{"compound": "a-InGaZnO (In:Ga:Zn = 1:2:1)", "system": "Zn atom (with a share of the trapped electrons; neighbours O at 1.91, 2.16 and 2.23 Å; nearest metal Ga at 2.35 Å; 2.37 Å from the defect) at interstitial H (charge -1; as a hydroxyl; nearest metals Ga at 2.2 Å, Zn at 2.4 Å, Zn at 2.5 Å, Ga at 2.5 Å and Zn at 2.6 Å)", "method": "r2SCAN ΔSCF", "remark": "not checked against measurements; a learned potential made the glass; metals trap two of the electrons, and in HSE06 such forms are almost never as stable as charge +1; includes a lasting rearrangement of the glass; without the cell's charged background, about 0.2 eV higher per unit of positive charge", "core-level Zn 2p binding-energy shift (relative to its element's mean in the defect-free film) [eV]": -0.33}
{"compound": "amorphous GaZnO_x (Ga/Zn = 2/1)", "system": "Zn atom (neighbours O at 1.94, 2.02 and 2.10 Å; H at 1.63 Å; nearest metal Ga at 2.86 Å; 1.63 Å from the defect) at an O vacancy holding two H (charge +2; as one H on metal and a hydroxyl; the missing O was bonded to 2 Ga and 2 Zn; nearest metals Ga at 1.9 Å, Zn at 1.9 Å, Ga at 2.4 Å, Zn at 2.5 Å and Zn at 3.3 Å)", "method": "r2SCAN ΔSCF", "remark": "not checked against measurements; a learned potential made the glass; without the cell's charged background, about 0.2 eV higher per unit of positive charge", "core-level Zn 2p binding-energy shift (relative to its element's mean in the defect-free film) [eV]": 0.53}